First-principles data

We ran DFT (r2SCAN) on Eu3Dy2Si3 [P63/mcm] and found that its energy of formation is -0.61 eV/atom.
When a (001)-oriented surface of HgMnTe [P4/nmm] is calculated with DFT (r2SCAN), the surface energy is 0.07 J/m2.
When Mg3(BO3)(CO3)(OH) [P21] is calculated with hybrid DFT (HSE06), the calculated least direct gap is 7.07 eV, the density is 2.91 g/cm³ and the energy above competing phases is 33 meV/atom.
When Ti2NbAl [Pm] is calculated with DFT (r2SCAN), the density is 5.31 g/cm³, the energy above competing phases is 25 meV/atom, the cohesive energy is 5.12 eV/atom and the states at Fermi level is 0.65 per eV per atom.
When NaMg5Ni2O8 [Immm] is calculated with r2SCAN+U (remark: the magnetic order is undecided), the net moment is 0.19 μB/atom.
When Fe2SBr2 [C2/m] is calculated with r2SCAN+rVV10, the net moment is 0.00 μB/atom.
When Ru3Ir [P63/mmc] is calculated with DFT (r2SCAN), the shear modulus is 216 GPa and the Young's modulus is 537 GPa.
When Ti2SnO5 [C2/c] is calculated with r2SCAN+rVV10, the energy of formation is -2.87 eV/atom.
We ran r2SCAN+U on FeOsO4 [C2/m] and found that its shear modulus is 91 GPa and its Young's modulus is 238 GPa.
When LaPtSi [I41md] is calculated with r2SCAN+rVV10, the bulk modulus is 118 GPa.
We ran hybrid DFT (HSE06) on PdGeF6 [Fm-3m] and found that its energy of formation is -2.11 eV/atom.
When RbSmGaH7 [I4/mmm] is calculated with DFT (r2SCAN) (remark: 4f moments left out), the net moment is 0.00 μB/atom.